Computed values

VP4O12 (space group C2/c) | r²SCAN+U | vanadium site moment: 0.83 μ_B
CuMnCr2O6 (space group P1) | r²SCAN+U | copper site moment: -0.67 μ_B | manganese site moment: 2.76 μ_B
ScMgHfFe (space group P4mm) | r²SCAN | scandium site moment: -0.19 μ_B | magnesium site moment: 0.04 μ_B | hafnium site moment: -0.20 μ_B | iron site moment: 1.64 μ_B
ScTaVO6 (space group P4_2nm) | r²SCAN+U | vanadium site moment: 0.82 μ_B
Ba4Zn2Ga (space group R-3m) | r²SCAN | zinc site moment: 0.16 μ_B | gallium site moment: -0.19 μ_B
Y2HfInN (space group P4/mmm) | r²SCAN | yttrium site moment: 0.04 μ_B | hafnium site moment: 0.17 μ_B | indium site moment: -0.04 μ_B
TlCuGaF6 (space group C2) | r²SCAN | copper site moment: 0.78 μ_B
K4LiPa3Se8 (space group R-3m) | r²SCAN+rVV10 | protactinium site moment: 1.12 μ_B
C14 Laves phase TiFe2 (space group P6_3/mmc) | r²SCAN | titanium site moment: -1.03 μ_B
NiIrPt6 (space group I4/mmm) | r²SCAN | nickel site moment: 1.13 μ_B | iridium site moment: 0.37 μ_B
CaLa2N (space group P-3m1) | r²SCAN+rVV10 | calcium site moment: 0.09 μ_B | lanthanum site moment: 0.08 μ_B
C14H14Cl2CuN2O2 (space group P-1) | r²SCAN+rVV10 | nitrogen site moment: 0.05 μ_B | copper site moment: 0.62 μ_B | chlorine site moment: 0.09 μ_B
Y2FeZn (space group P4/mmm) | r²SCAN | yttrium site moment: -0.20 μ_B | iron site moment: 2.75 μ_B | zinc site moment: -0.04 μ_B
HgPuO4 (space group P2_1/c) | r²SCAN | plutonium site moment: 1.84 μ_B
Sr5Ga2Bi (space group I4/mcm) | r²SCAN | gallium site moment: 0.09 μ_B | bismuth site moment: 0.04 μ_B
Mn2Fe5Al (space group I4/mmm) | r²SCAN | aluminum site moment: -0.14 μ_B
NbNi4Ru (space group F-43m) | r²SCAN | niobium site moment: -0.17 μ_B | nickel site moment: 0.48 μ_B | ruthenium site moment: 0.73 μ_B
SrCaTiNbO6 (space group F-43m) | r²SCAN+U | titanium site moment: 0.10 μ_B | niobium site moment: 0.06 μ_B
MnRh2TeO8 (space group P2/m) | r²SCAN+U | manganese site moment: 3.34 μ_B | rhodium site moment: -0.18 μ_B
Sr2RhZrO6 (space group C2/m) | r²SCAN | rhodium site moment: 0.50 μ_B
Li3Mn2Cl8 (space group C2/m) | r²SCAN+U | manganese site moment: 4.15 μ_B
ZnMnCr2F8 (space group C2/m) | r²SCAN+U | manganese site moment: -4.21 μ_B | chromium site moment: 3.11 μ_B
Rb2(O2)F2 (space group P2_1/c) | r²SCAN | oxygen site moment: 0.57 μ_B
CoCrPaO6 (space group P-1) | r²SCAN+U | chromium site moment: 0.88 μ_B | protactinium site moment: 0.04 μ_B